First-principles data

crystal; symmetry; case; functional; remark; result
Fe6GeSi; P4/mmm; -; LDA; -; "DOS within ~0.4 eV of EF 1.183 states/eV per atom; spin polarization near the Fermi level -47.45 %; largest local spin magnetic moment μ_spin 1.962 μB"
Au₂Ti; I4/mmm; -; PBEsol+DMFT; -; "largest persistent d-electron local moment in the paramagnet 0.426 μB; largest instantaneous d-shell magnetic moment 1.687 μB"
CuSrSeF; P4/nmm; (1 0 0) slab, thickness t = 6.0 Å; SOGGA; doubtful: it includes the strain energy of another functional's geometry; surface energy per unit area 0.7 J/m^2
BaAu2SnSe4; I222; -; PBEsol; -; calculated Eg 0.3 eV
Ga₂Ca₃Ge₄; C2/m; -; PET-MAD-S 1.6 (machine-learned potential); -; formation enthalpy -0.6 eV atom⁻¹
ordered Mo₀.₇₅W₀.₂₅Se₀.₂₅S₁.₇₅; Cm; -; rVV10; -; formation enthalpy -0.9 eV atom⁻¹
InCoRhSc; F4̄3m; (1 1 0) slab, thickness t = 4.4 Å; r2SCAN+rVV10; -; work function φ 4.0 eV
Ni₇Sc₃P₄; C2/m; -; HSEsol; -; DOS within ~0.4 eV of EF 0.414 states/eV per atom